Computed values

clean GaAs(111)A-(2×2) surface, reaction Ga(C2H5)3(g) → Ga(C2H5)2* + C2H5* (dissociative adsorption; Ga(C2H5)2 goes to the As atom and C2H5 to the Ga atom) at two bonded surface atoms (bare Ga and bare As), periodic surface cell, 1.66 nm² by r2SCAN+rVV10 => transition-state interatomic distance of the Ga–As bond made in the reaction 2.74 Å, transition-state interatomic distance of the C–Ga bond made in the reaction 2.59 Å, d(Ga–C) at the TS (bond cleaved) 2.10 Å, lower bound on the imaginary mode frequency at the first-order saddle point 22 cm^-1